Compound, Symmetry, System, Method, Remark, Formation energy [eV]
Cd4Zn4S7Te, Pm, "Te(Cd)⁰ defect (site 4 of 4), relative to the pure elements, supercell of 32 atoms", r2SCAN meta-GGA, -, 3.38
Sr2Zn3Ga4Si, P-4m2, "V(Ga)⁰ defect (site 1 of 3), relative to the pure elements, supercell of 30 atoms", DFT-LDA, doubtful: it includes the strain energy of another functional's geometry, 1.53
pyrite-type CdSe2, Pa-3, "Se(Cd)⁰ defect, Se-rich limit, 24-atom supercell", DFT (PBEsol), -, 1.69
TaNbO5, C2, "V(Nb)⁰ defect, relative to the pure elements, supercell of 28 atoms", r2SCAN meta-GGA, -, 13.81
RbTlS, R3m, "neutral H interstitial, 36-atom cell, from the pure elements", DFT (PBEsol), -, 1.27
MgSc2Sn, P4/mmm, "V(Sn)⁰ defect, relative to the pure elements, supercell of 32 atoms", MACE-MPA-0 (machine-learned potential), -, 3.17
ordered InP0.875As0.125, Amm2, "As(In)⁰ defect (site 1 of 6), relative to the pure elements, supercell of 32 atoms", r2SCAN meta-GGA, -, 2.33
Hf5NbAl2C4, P3m1, "V(Hf)⁰ defect (site 3 of 5), relative to the pure elements, supercell of 36 atoms", DFT (PBEsol), -, 5.61
Fe6BGe2, P-62m, "V(Ge)⁰ defect, relative to the pure elements, supercell of 27 atoms", HSE06 hybrid DFT, doubtful: it includes the strain energy of another functional's geometry, 0.23
Sr3Ca3As4P2, P-62m, "Ca(Sr)⁰ defect, relative to the pure elements, supercell of 36 atoms", r2SCAN meta-GGA, -, 0.02
YHf5N6, C2/m, "V(N)⁰ defect (site 1 of 2), relative to the pure elements, supercell of 36 atoms", DFT (PBEsol), doubtful, 3.47
Mg2Si (dimagnesium silicide), P4/nmm, "Mg(Si)⁰ defect, Mg-rich limit, 24-atom supercell", DFT (PBEsol), -, 1.15